## V<sub>6</sub>RhPt (space group Pm-3, No. 200), Pd<sub>Rh</sub> center, 1 in 4
r²SCAN results
cell length a: 4.770 Å
average distance from the dopant site to its 12 nearest neighbors: 2.684 Å
relative variation of the volume per atom: 0.279 %

## wurtzite aluminium nitride (space group P6<sub>3</sub>mc, No. 186), Pd<sub>Al</sub> center, 1 in 36
r²SCAN results
cell length a: 3.115 Å
unit-cell edge length c: 4.999 Å
average distance from the dopant site to its 4 nearest neighbors: 2.093 Å
relative variation of the volume per atom: 0.972 %

## zirconium digermanide (ZrGe<sub>2</sub>) (space group P2<sub>1</sub>/m, No. 11)
r²SCAN results
cell length a: 3.815 Å
b lattice parameter: 3.770 Å
unit-cell edge length c: 7.845 Å
density: 7.174 g/cm³
average distance from each atom to its closest neighbor: 2.679 Å
average bond length from Ge to its 8 closest atoms: 2.804 Å

## Mn<sub>2</sub>CoAl (space group F-43m, No. 216), Pt<sub>Al</sub> center, 1 in 8
r²SCAN results
cell length a: 5.921 Å
average distance from the dopant site to its 8 nearest neighbors: 2.580 Å
relative variation of the volume per atom: 0.659 %

## Ba<sub>3</sub>HfTi<sub>2</sub>O<sub>9</sub> (space group Amm2, No. 38)
r²SCAN results
cell length a: 12.05 Å
b lattice parameter: 5.801 Å
unit-cell edge length c: 5.831 Å

## HfTa<sub>2</sub>Al<sub>2</sub>, thin film exposing the (100) face, about 11 Å thick (on the ordered crystal's own axes)
GGA-PBEsol results
cell length a: 3.411 Å
b lattice parameter: 7.133 Å
average distance from each atom to its closest neighbor: 2.643 Å
thickness t measured between outermost atomic centres: 9.205 Å

## In<sub>7</sub>As<sub>2</sub>Sb<sub>5</sub> (space group C2/m, No. 12)
r²SCAN results
cell length a: 7.153 Å
b lattice parameter: 4.170 Å
unit-cell edge length c: 25.14 Å

## MgZn<sub>6</sub>O<sub>7</sub> (space group Cm, No. 8), Ag<sub>Zn</sub> center (site 3 of 6), 1 in 18
r²SCAN results
cell length a: 14.00 Å
b lattice parameter: 3.242 Å
unit-cell edge length c: 7.925 Å
average distance from the dopant site to its 4 nearest neighbors: 2.211 Å
relative variation of the volume per atom: 1.327 %

## Hf<sub>5</sub>S<sub>6</sub>Se<sub>4</sub> (space group C2/m, No. 12), I<sub>Se</sub> center (site 1 of 2), 1 in 12
r2SCAN+D3(BJ) results
cell length a: 13.74 Å
b lattice parameter: 3.681 Å
unit-cell edge length c: 14.21 Å
average distance from the dopant site to its 3 nearest neighbors: 2.974 Å
relative variation of the volume per atom: 0.987 %

## B3 beryllium selenide, Bi<sub>Se</sub> center, 1 in 27
r²SCAN results
cell length a: 5.188 Å
average distance from the dopant site to its 4 nearest neighbors: 2.435 Å
relative variation of the volume per atom: 1.476 %

## CrIr<sub>8</sub> (space group I4/mmm, No. 139)
r²SCAN results
cell length a: 8.104 Å
unit-cell edge length c: 3.810 Å

## Fe3Co4Al (space group P4/mmm), Sn substituting for Al, 1 in 4
r²SCAN results
cell length a: 4.039 Å
unit-cell edge length c: 5.728 Å
average distance from the dopant site to its 8 nearest neighbors: 2.549 Å
relative variation of the volume per atom: 2.135 %